First-principles data

ScZrTe4 (space group P2/m) was studied in r2SCAN, where its rigidity modulus equals 12 GPa and its E equals 30 GPa.
The (110) surface of Li$_{2}$In$_{4}$GaAlSb$_{4}$Te$_{4}$ (space group P-42m) was studied in r2SCAN+rVV10 (remark: may be polar), where its E$_{surf}$ equals 0.57 J/m^2.